When orthorhombic NbLuSr2O6 (space group No. 38) is calculated with MACE-MPA-0 (machine-learned potential), the lowest zone-centre optic mode frequency (negative when imaginary) is 31.20 cm⁻¹. When trigonal ordered MoS0.25SeTe0.75 (space group No. 156) is calculated with r²SCAN+rVV10, the lowest zone-centre optic mode frequency (negative when imaginary) is 16.27 cm⁻¹. When rhombohedral ordered In0.25Ga0.75Sb (space group No. 160) (under an applied pressure of 4 GPa) is calculated with DFT (PBE), the lowest zone-centre optic mode frequency (negative when imaginary) is 25.14 cm⁻¹. When hcp hafnium metal (space group No. 194) is calculated with DFT (PBE), the lowest zone-centre optic mode frequency (negative when imaginary) is 81.11 cm⁻¹. We ran PBE+D3(BJ) on TiSnS4 (space group P-3m1) (+1.6% biaxial strain in the (0001) plane, other dimensions held) and found that its lowest zone-centre optic mode frequency (negative when imaginary) is 31.60 cm⁻¹. When Y2ScInN4 (space group I4/mmm) is calculated with DFT (PBEsol), the lowest zone-centre optic mode frequency (negative when imaginary) is 113.1 cm⁻¹. We ran MACE-MPA-0 (machine-learned potential) on tetragonal RuHfSr2O6 (space group No. 87) and found that its lowest zone-centre optic mode frequency (negative when imaginary) is -36.33 cm⁻¹. We ran MACE-MPA-0 (machine-learned potential) on Ge11Sn (space group P3m1) and found that its lowest zone-centre optic mode frequency (negative when imaginary) is 36.79 cm⁻¹.